1. formation of [ZrCl3]⁻ together with rearranged [NSi2H6]⁺ by electron impact on ZrCl3(NSi2H6)(g): PBE0-D3(BJ)//ωB97X-D3(BJ) (remark: not checked against measurements; a ground state's spin is unsure) reaction threshold energy from thermochemistry at 0 K 9.11 eV
2. amorphous In-Ga-Zn-O (In:Ga:Zn = 1:3:2), O atom (bonded to 1 In and 3 Zn; 2.82 Å from the defect) at interstitial H (charge -1; as a hydroxyl; nearest metals Ga at 2.4 Å, Zn at 2.6 Å, In at 2.9 Å, Zn at 3.0 Å and Zn at 3.0 Å): r²SCAN (remark: such values missed their lab check; a learned potential made the glass; metals trap two of the electrons, and in HSE06 such forms are almost never as stable as charge +1; includes a lasting rearrangement of the glass) ¹⁷O NMR quadrupolar coupling parameter C_Q 1.63 MHz, electric field gradient asymmetry parameter 0.63
3. bare W(100) slab, one impact of a neutral 8 eV He atom, incident along the normal, on a line that passes 0.42 Å from W at the top and 1.76 Å from W 1.5 Å below the top, slab at 0 K, at the moment of the greatest force on the projectile: r2SCAN molecular dynamics (remark: one trajectory, not a mean) F_projectile 34.0 eV/Å, projectile–nearest W distance 1.24 Å, instantaneous penetration depth of the projectile from the topmost host atom (negative above it) -1.15 Å, E_k(projectile) 0.66 eV
4. polar tetragonal (P4mm) PbTiO3(001) slab between the (001) faces of two short-circuited palladium electrodes, 16 cation planes thick, ending in TiO2 below and PbO above, fcc Pd strained to fit the film, abrupt single-domain model, polarized toward the top interface: r2SCAN+rVV10 (remark: not checked against measurements) P_z(E = 0) of the mid-film structure 85.3 μC/cm2, dielectric displacement at the film centre 84.4 μC/cm2, through-thickness strain in the middle of the film relative to bulk strained to the same in-plane lattice -0.8 %, average out-of-plane polar off-centering of cations relative to anions in the bulk 0.41 Å
5. bare Mo(110), MoCl5 adsorbed on a full inhibitor layer of 1,2,4-triazole (bound by triazole → C2H3N3*; 2.6 per nm²), less one molecule per cell,, 1.54 nm² cell, gas at 10 Pa: transition-state theory on optB88-vdW//r2SCAN+rVV10 (remark: not checked against measurements; with estimated vibrations) common logarithm of the fraction of sites occupied by the intact molecule at equilibrium at 400 °C, disregarding reactions 0.0
6. hydroxylated MgO(111), with 13.1 bridging OH per nm², band of the antisymmetric Si-C stretch of CH3 bonded to Si (mixed with the rock of CH3 bonded to Si; one mode per cell) at the reacting site after the step O-H* + SiMe3(NMe2) → O-SiMe3* + HNMe2, cell area 0.9 nm²: GGA-PBEsol (remark: not checked against measurements; the product may have lower forms; rough, from few k-points) I_IR per cell (in-plane, x + y) 17 km/mol
7. amorphous In-Ga-Zn-O (In:Ga:Zn = 1:2:1), O atom (neighbours Ga at 1.83 Å (which has 4 O), Ga at 1.86 Å (5 O), In at 2.13 Å (5 O)), defect-free, melt-quenched sample 3, broadened by 1 eV, energy scale aligned to the experimental peak of ZnO: LAK with a full core hole on r2SCAN geometries (remark: such values missed their lab check; a learned potential made the glass) O K-edge XANES onset energy at σ = 0.25 Mb 532.84 eV, centre of gravity of the oxygen K-edge X-ray absorption spectrum over 528–548 eV 538.74 eV, position of the 1st of 2 absorption peaks at the O K edge 535.3 eV, E_peak (O K-edge XAS, 2nd of 2 peaks) 538.0 eV
8. hexafluoroacetylacetone (enol) adsorbed on α-cristobalite SiO2(101) with 2.4 OSiMe3 and 2.4 OH per nm², coverage 0.61 per nm², reacted: C6H5O2F6 (with CH3 from the surface, on Si), 1 O-H bond opened and 1 O-H bond formed: rev-vdW-DF2//r2SCAN+rVV10 (remark: not checked against measurements; one of several forms of this termination; other products may be lower) energy of reactive adsorption from the gas phase, negative for exothermic adsorption -1.47 eV